| crystal | symmetry | system | functional | remark | electron effective mass [m_0] |
|---|---|---|---|---|---|
| ordered Sc0.5In0.5N | #123 | at a pressure of 6 GPa | LDA | doubtful | 0.30 |